Calculated properties

Crystal & Space group & System & Functional & Substitution energy E$_{sub}$ [eV] \\
\hline
Sn2Si5Ge7 & I-4m2 & As substituting for Ge (site 1 of 4), 1 in 14 & DFT-PBEsol & 0.5 \\